{"compound": "SiMe4 adsorbed on a free monolayer of h-BN", "system": "molecular adsorption, coverage 0.74 nm⁻²", "method": "r²SCAN+rVV10", "shortest nonbonded distance from adsorbate H to surface B [Å]": 2.74}